Simulation summary

crystal	case	functional	remark	result
TiC(111)/4H-SiC(0001) contact with interfacial Co_Ti substitution	3.05·10¹⁴ at./cm²	r²SCAN	a lone dopant may differ; an idealized interface; this method failed its lab check on Si and Ge	dopant energy at the interface relative to that in bulk TiC -1.89 eV; Δφ$_{Bn}$, doped minus clean interface -0.26 eV
Ga substituting for Si at the interface between Ti$_3$SiC$_2$(0001) and 4H-SiC(0001)	3.05·10¹⁴ at./cm²	r²SCAN	the reference site may not be converged; a lone dopant may differ; an idealized interface; this method failed its lab check on Si and Ge	difference in dopant formation energy, interface minus bulk 4H-SiC -1.07 eV; dopant energy at the interface relative to that in bulk Ti$_3$SiC$_2$ 1.24 eV; energy of transferring the impurity from bulk 4H-SiC into bulk Ti$_3$SiC$_2$ -2.32 eV
SiO$_2$/Si(001) abrupt interface with Al substituted for Si	1.69·10¹⁴ at./cm²	r²SCAN	an idealized interface; this method failed its lab check	energy change on moving the impurity from bulk silicon to the interface -1.18 eV
NiSi$_{0.5}$Ge$_{0.5}$(10$\bar{1}$) contact on Si$_{0.5}$Ge$_{0.5}$(111) with Sb at the Ge or Si site of the interface	0.94·10¹⁴ at./cm²	r²SCAN	a nearly equal site gives another shift; an idealized interface; this method failed its lab check	dopant energy at the interface relative to that in bulk Si$_{0.5}$Ge$_{0.5}$ -0.83 eV; dopant energy at the interface relative to that in bulk NiSi$_{0.5}$Ge$_{0.5}$ -0.52 eV; Δφ$_{Bn}$, doped minus clean interface -0.02 eV
(001)-oriented MoSi$_2$ contact on (110)-oriented silicon, with indium substituted for silicon at the interface	1.59·10¹⁴ at./cm²	r²SCAN	the contact is strongly strained; the reference site may not be converged; an idealized interface; this method failed its lab check	energy change on moving the impurity from bulk silicon to the interface -1.43 eV; dopant energy at the interface relative to that in bulk MoSi$_2$ -2.08 eV; partitioning energy (bulk MoSi$_2$ minus bulk Si) 0.65 eV
interstitial F at the GeO$_2$/Ge(001) interface	0.78·10¹⁴ at./cm²	r²SCAN	a nearly equal site gives another shift; an idealized interface; this method failed its lab check	energy change on moving the impurity from bulk germanium to the interface -0.74 eV
P substituting for Ge or Si at the Si$_{0.5}$Ge$_{0.5}$/Si(001) heterointerface	1.69·10¹⁴ at./cm²	HSE	the alloy is an ordered stand-in	energy change on moving the impurity from bulk silicon to the interface 0.00 eV; dopant energy at the interface relative to that in bulk Si$_{0.5}$Ge$_{0.5}$ -0.11 eV; partitioning energy (bulk Si$_{0.5}$Ge$_{0.5}$ minus bulk Si) 0.11 eV
substitutional As on Ge or Si sites at the Si/Si$_{0.75}$Ge$_{0.25}$(001) heterointerface	1.66·10¹⁴ at./cm²	r²SCAN	the alloy is an ordered stand-in	dopant energy at the interface relative to that in bulk Si$_{0.75}$Ge$_{0.25}$ -0.01 eV; energy change on moving the impurity from bulk silicon to the interface -0.01 eV; partition energy ΔE (in Si − in Si$_{0.75}$Ge$_{0.25}$) 0.00 eV
4H-SiC(0001) covered by SiO$_2$, with potassium in an interstitial site at the interface	1.74·10¹⁴ at./cm²	r²SCAN	a lone dopant may differ; an idealized interface; this method failed its lab check	difference in dopant formation energy, interface minus bulk 4H-SiC -11.89 eV
C in place of As at the interface of Al(001) on GaAs(001), ending in As	1.56×10¹⁴ per cm²	HSE	an idealized interface; the same calculation in r2SCAN failed its lab check on Si and Ge	dopant energy at the interface relative to that in bulk GaAs -0.89 eV; Δφ$_{Bn}$, doped minus clean interface 0.21 eV
Cu as an interstitial at the interface of Al0.5Ga0.5As on GaAs(001)	0.78×10¹⁴ per cm²	r²SCAN	-	dopant energy at the interface relative to that in bulk GaAs -0.19 eV; dopant energy at the interface relative to that in bulk Al$_{0.5}$Ga$_{0.5}$As 0.01 eV
interstitial H at the NiGe(001)/Ge(001) interface	1.03·10¹⁴ at./cm²	HSE	the contact is strongly strained; an idealized interface; the same calculation in r2SCAN failed its lab check	energy change on moving the impurity from bulk germanium to the interface -1.71 eV; dopant energy at the interface relative to that in bulk NiGe -0.83 eV; partitioning energy (bulk NiGe minus bulk Ge) -0.88 eV
Te in place of Si at the interface of Sc3Si5(11-20) on Si(001)	1.12×10¹⁴ per cm²	HSE	a lone dopant may differ; an idealized interface; the same calculation in r2SCAN failed its lab check	energy change on moving the impurity from bulk silicon to the interface -2.53 eV; dopant energy at the interface relative to that in bulk Sc$_3$Si$_5$ -0.39 eV; partitioning energy (bulk Sc$_3$Si$_5$ minus bulk Si) -2.14 eV; Δφ$_{Bn}$, doped minus clean interface 0.02 eV
In$_{0.25}$Ga$_{0.75}$As on (001) GaAs with O substitution for As at the interface	0.78·10¹⁴ at./cm²	r²SCAN	-	dopant energy at the interface relative to that in bulk GaAs -0.43 eV; dopant energy at the interface relative to that in bulk In$_{0.25}$Ga$_{0.75}$As 0.07 eV
S_Ge or S_Si substitutional defect at the CoSi$_2$(001)/Si$_{0.5}$Ge$_{0.5}$(001) interface	1.62·10¹⁴ at./cm²	r²SCAN	another sort of site lies lower; a nearly equal site gives another shift; the contact is strongly strained; a lone dopant may differ; an idealized interface; this method failed its lab check	dopant energy at the interface relative to that in bulk Si$_{0.5}$Ge$_{0.5}$ -1.56 eV; dopant energy at the interface relative to that in bulk CoSi$_2$ -1.03 eV; partition energy in CoSi$_2$ relative to Si$_{0.5}$Ge$_{0.5}$ -0.53 eV
N in place of C at the interface of TiC(111) on 4H-SiC(0001)	0.76×10¹⁴ per cm²	r²SCAN	the reference site may not be converged; an idealized interface; this method failed its lab check on Si and Ge	difference in dopant formation energy, interface minus bulk 4H-SiC -2.05 eV; dopant energy at the interface relative to that in bulk TiC 0.21 eV
Se in place of Ge or Si at the interface of SiO2 on Si0.75Ge0.25(001)	0.83×10¹⁴ per cm²	r²SCAN	another sort of site lies lower; an idealized interface; this method failed its lab check	dopant energy at the interface relative to that in bulk Si$_{0.75}$Ge$_{0.25}$ 0.10 eV; upward shift of the SiO$_2$ band edges relative to those of Si$_{0.75}$Ge$_{0.25}$ caused by the dopant 0.13 eV
Te in place of Ge or Si at the interface of NiSi0.5Ge0.5(10-1) on Si0.5Ge0.5(111)	1.88×10¹⁴ per cm²	r²SCAN	an idealized interface; this method failed its lab check	dopant energy at the interface relative to that in bulk Si$_{0.5}$Ge$_{0.5}$ -2.29 eV; dopant energy at the interface relative to that in bulk NiSi$_{0.5}$Ge$_{0.5}$ -1.46 eV; partition energy in NiSi$_{0.5}$Ge$_{0.5}$ relative to Si$_{0.5}$Ge$_{0.5}$ -0.84 eV; Δφ$_{Bn}$, doped minus clean interface -0.07 eV
Y in place of Ti at the interface of TiSi(101) on Si(001)	1.69×10¹⁴ per cm²	r²SCAN	another sort of site lies lower; an idealized interface; this method failed its lab check	dopant energy at the interface relative to that in bulk TiSi -0.39 eV; Δφ$_{Bn}$, doped minus clean interface -0.06 eV
Cu as an interstitial at the interface of Ge on Si(111)	1.95×10¹⁴ per cm²	HSE	another sort of site lies lower	energy change on moving the impurity from bulk silicon to the interface 0.01 eV; energy change on moving the impurity from bulk germanium to the interface -0.44 eV; transfer energy from bulk Si to bulk Ge 0.45 eV
Ga substituting for Si at the C54-TiSi$_2$(010)/Si(001) interface	1.35·10¹⁴ at./cm²	r²SCAN	the contact is strongly strained; the reference site may not be converged; an idealized interface; this method failed its lab check	energy change on moving the impurity from bulk silicon to the interface -1.18 eV; dopant energy at the interface minus that in bulk C54-TiSi$_2$ -0.77 eV; ΔE(Si → C54-TiSi$_2$) for the dopant, bulk to bulk -0.41 eV
Tl in place of Ge at the interface of GaAs on Ge(110)	1.46×10¹⁴ per cm²	HSE	-	energy change on moving the impurity from bulk germanium to the interface -0.13 eV
W in place of Ti at the interface of Ti5Si3(0001) on Si(111)	0.49×10¹⁴ per cm²	r²SCAN	the contact is strongly strained; an idealized interface; this method failed its lab check	dopant energy at the interface relative to that in bulk Ti$_5$Si$_3$ 0.12 eV
hydrogen in an interstitial site at the interface of a CoSi$_2$(001) film on Si(001), the interface having half a plane of Co atoms	1.69·10¹⁴ at./cm²	HSE	the contact is strongly strained; an idealized interface; the same calculation in r2SCAN failed its lab check	energy change on moving the impurity from bulk silicon to the interface -2.09 eV; dopant energy at the interface relative to that in bulk CoSi$_2$ -0.95 eV; partitioning energy (bulk CoSi$_2$ minus bulk Si) -1.13 eV
interstitial F at the In$_{0.25}$Ga$_{0.75}$As/GaAs(001) interface	1.56·10¹⁴ at./cm²	HSE	-	dopant energy at the interface relative to that in bulk GaAs -0.19 eV; dopant energy at the interface relative to that in bulk In$_{0.25}$Ga$_{0.75}$As 0.00 eV; partition energy in In$_{0.25}$Ga$_{0.75}$As relative to GaAs -0.19 eV
Sb substituting for Ge or Si at the interface between Si$_{0.5}$Ge$_{0.5}$ and the Ge(001) substrate	1.55·10¹⁴ at./cm²	r²SCAN	the alloy is an ordered stand-in	energy change on moving the impurity from bulk germanium to the interface -0.13 eV; dopant energy at the interface relative to that in bulk Si$_{0.5}$Ge$_{0.5}$ 0.07 eV; partitioning energy (bulk Si$_{0.5}$Ge$_{0.5}$ minus bulk Ge) -0.20 eV
S in place of As at the interface of Au(001) on GaAs(001)	0.78×10¹⁴ per cm²	r²SCAN	the reference site may not be converged; an idealized interface; this method failed its lab check on Si and Ge	dopant energy at the interface relative to that in bulk GaAs -0.77 eV
interstitial Br at the GaAs/Ge(110) interface	1.46·10¹⁴ at./cm²	HSE	another sort of site lies lower	energy change on moving the impurity from bulk germanium to the interface -0.33 eV
H as an interstitial at the interface of Si0.5Ge0.5 on Si(001)	1.69×10¹⁴ per cm²	HSE	the alloy is an ordered stand-in	energy change on moving the impurity from bulk silicon to the interface 0.00 eV; dopant energy at the interface relative to that in bulk Si$_{0.5}$Ge$_{0.5}$ -0.10 eV; partitioning energy (bulk Si$_{0.5}$Ge$_{0.5}$ minus bulk Si) 0.10 eV
C49-TiSi$_2$(021)/Si(110) interface with Sn substituted for Si	1.19·10¹⁴ at./cm²	HSE	the contact is strongly strained; an idealized interface; the same calculation in r2SCAN failed its lab check	energy change on moving the impurity from bulk silicon to the interface -0.64 eV; difference in dopant formation energy, interface minus bulk C49-TiSi$_2$ -1.12 eV; partition energy, bulk C49-TiSi$_2$ minus bulk Si 0.48 eV
Te substituting for Ge or Si at the interface between Si$_{0.5}$Ge$_{0.5}$ and the Ge(001) substrate	1.55·10¹⁴ at./cm²	r²SCAN	the alloy is an ordered stand-in	energy change on moving the impurity from bulk germanium to the interface -0.19 eV; dopant energy at the interface relative to that in bulk Si$_{0.5}$Ge$_{0.5}$ 0.07 eV; partitioning energy (bulk Si$_{0.5}$Ge$_{0.5}$ minus bulk Ge) -0.26 eV
Sc in place of Al or Ga at the interface of AlN on GaN(0001)	2.85×10¹⁴ per cm²	r²SCAN	-	dopant energy at the interface relative to that in bulk GaN -0.09 eV; dopant energy at the interface relative to that in bulk AlN 0.05 eV; partition energy in AlN relative to GaN -0.14 eV; change in band lineup (AlN minus GaN) -0.02 eV